Computed values

r2SCAN with spin–orbit coupling predicts that holes in orthorhombic ZnGeN2 (Pna21) has a S at carrier concentration 1e+18 cm⁻³ and T = 600 K of 704 μV/K, a S at carrier concentration 1e+19 cm⁻³ and T = 600 K of 507 μV/K, a S at carrier concentration 1e+20 cm⁻³ and T = 600 K of 315 μV/K and a S at carrier concentration 1e+21 cm⁻³ and T = 600 K of 149 μV/K.
HSE06 with spin–orbit coupling gives holes in BaGaSbO5 (C2/c) a S at carrier concentration 1e+18 cm⁻³ and T = 600 K of 773 μV/K, a S at carrier concentration 1e+19 cm⁻³ and T = 600 K of 574 μV/K, a S at carrier concentration 1e+20 cm⁻³ and T = 600 K of 376 μV/K and a S at carrier concentration 1e+21 cm⁻³ and T = 600 K of 179 μV/K.